Simulation summary

Compound; Symmetry; Case; Functional; Result
ZrGeSi2O8; C2/m, #12; -; PBEsol; volume 9 Å^3/atom
TaW3Si8; Pmmm, #47; (001) biaxial strain, ε∥ = +3%, ε⊥ = 0; PBE; "average nearest-neighbor distance 2.637 Å; minimum distance from W to its nearest neighbors 2.654 Å; maximum distance from W to its first-shell neighbors 2.702 Å"
Al2Ga4P3As3; P1, #1; -1% [010] uniaxial strain; r²SCAN; volume 21 Å^3/atom
ordered ZrS0.5Se1.5; -; atomically thin sheet; PW91; electron affinity 5.6 eV